DFT results

According to PBEsol ΔSCF on r2SCAN geometries, a Ti atom (bonded to 2 N at 2.07 to 2.08 Å, 3 O at 2.11 to 2.58 Å and 1 Cl at 2.35 Å; bonded to the added Cl; in the electrode's outer plane that the polarization points towards) at Cl on N's site (0.9 Å into the electrode from the electrode's outer plane that the polarization points towards) in a stack of orthorhombic Hf0.5Zr0.5O2 between TiN(111) electrodes with 5.6 more O per nm² (remark: atoms' shifts narrowly missed their lab check; one small model of the interface; the oxide has a head-to-head domain wall) has a Ti 2p3/2 BE (vs. E_F, calibrated to one measured line) of 454.86 eV, a Ti 2p binding energy shift with respect to the average peak position within the electrode without the defect of -0.74 eV, a Ti 2p initial-state shift with respect to the average binding energy in the electrode interior of the defect-free stack of -0.55 eV and a Ti 2p BE shift due to core-hole screening, relative to the mean line inside the electrode with the defect absent of -0.19 eV. According to RPBE ΔSCF on r2SCAN+rVV10 geometries, a surface Ti atom (bonded to H and 5 N; 0.1 Å below the adsorbate-free surface's top heavy atom; one of 2 alike) beside intact adsorbed SiH3(NMe2) on TiN(100) (clean surface) (coverage 0.86 per nm²) (remark: its lab check passed, but had no case like this; its calibration, in a metal, may not carry over) has a Ti 2p3/2 binding energy (referenced to the Fermi level, calibrated to one measured line) of 454.80 eV. At the HSE06 ΔSCF on r2SCAN+rVV10 geometries level, a surface Ti atom (bonded to 6 O, and to O of the adsorbate; 1.4 Å below the adsorbate-free surface's top heavy atom) beside adsorbed atomic O on bare (101) surface of anatase TiO₂ (coverage 0.86 per nm²) (remark: its calibration, in a metal, may not carry over; less sure for a transition metal in a compound) shows a Ti 2p3/2 core ionization energy (relative to the vacuum level of the surface with no adsorbate, calibrated using one experimental peak) of 463.84 eV. At the RPBE ΔSCF on r2SCAN+rVV10 geometries level, a Ti atom (in Cl3Ti; bonded to 3 Cl, and to 3 Pt of the surface) of the adsorbed product of the step TiCl4 → TiCl3* + Cl* on uncovered (111) face of platinum (coverage 0.94 per nm²) (remark: its lab check passed, but had no case like this; the program warned about the relaxation's electronic state; its calibration, in a metal, may not carry over; the product may have lower forms; less sure for a transition metal in a compound) shows a Ti 2p3/2 binding energy (referenced to the Fermi level, calibrated to one measured line) of 455.38 eV. At the PBEsol ΔSCF on r2SCAN+rVV10 geometries level, a Ti atom (in Br3Ti; bonded to 3 Br, and to O and 2 Ru of the surface) of reacted TiBr4 (split into Br3Ti (on O and Ru) and Br (on Ru)) on Ru(0001)-(2×2) with 0.25 ML of O in hcp sites (coverage 0.99 per nm²) (remark: its lab check passed, but had no case like this; its calibration, in a metal, may not carry over; other products may be lower; less sure for a transition metal in a compound) shows a Ti 2p3/2 binding energy (referenced to the Fermi level, calibrated to one measured line) of 455.01 eV. At the RPBE ΔSCF on r2SCAN+rVV10 geometries level, a surface Ti atom (bonded to H and 7 Si, and to C of the adsorbate; level with the adsorbate-free surface's top heavy atom) beside intact adsorbed SiH3(NiPr2) on pristine (001) facet of C54-type TiSi₂ (coverage 0.64 per nm²) (remark: its lab check passed, but had no case like this; the thin slab distorts; the surface is metastable, as it has a lower form; its calibration, in a metal, may not carry over; a bond of the surface opens) shows a Ti 2p3/2 binding energy (referenced to the Fermi level, calibrated to one measured line) of 453.89 eV.